Within r²SCAN, Ag7AuAlGeSb [Cm, monoclinic] is found to have a cell volume per atom of 18 Å^3/atom.
Te2As2Se [R-3m, rhombohedral] was studied in HSE06+D3, where its cell volume per atom equals 26 Å^3/atom.